Calculated properties

When the CsCl-type SrTe (321) surface (Pm-3m, cubic) is calculated with r²SCAN+rVV10, the ionization potential is 4.1 eV.